DFT results

DFT-r2SCAN run on Y4IrAl12 [Im-3m] finished: imaginary part of the interband dielectric function at 3 eV = 15, imaginary part of the interband dielectric function at 5 eV = 9.5